DFT results

Ca2ZnCl6, sheet by PBE+D3(BJ) → ionization potential 7.86 eV
LaYAl2O6 (R32), +2.4% biaxial strain in the (0001) plane by PET-OMat-S (machine-learned potential) → strain-induced change in total energy 16.24 meV/atom, average in-plane stress (σ_xx + σ_yy)/2 (tensile > 0) 9.701 GPa
hexagonal HgSiNP (P6̄m2, No. 187) by rev-vdW-DF2 → electronic density of states near the Fermi level (within about 0.2 eV) 0.899 states/eV per atom
orthorhombic hafnium vanadium titanium oxide HfV₂TiO₈ (Cmm2, No. 35) by DFT (PBEsol) → electronic density of states near the Fermi level (within about 0.4 eV) 0.372 states/eV per atom, electron spin polarization in an energy window around E_F 89.03 %, largest single-site spin moment (m_max) 1.000 μB